Calculated properties

formula & case & functional & remark & peak cross-section of the O K-edge absorption (1st of 4 peaks) [Mb] & peak cross-section of the O K-edge absorption (2nd of 4 peaks) [Mb] & peak cross-section of the O K-edge absorption (3rd of 4 peaks) [Mb] & peak cross-section of the O K-edge absorption (4th of 4 peaks) [Mb] \\
\hline
low-density amorphous InGaZnO4 (5.53 g/cm³) & O atom (neighbours Ga at 1.89 Å (which has 5 O), In at 2.08 Å (6 O), In at 2.20 Å (6 O)), defect-free, melt-quenched sample 1, broadened by 1 eV, energy scale aligned to the experimental peak of ZnO & r2SCAN with half a core hole & not checked against measurements; a learned potential made the glass & 0.95 & 0.99 & 0.65 & 0.53 \\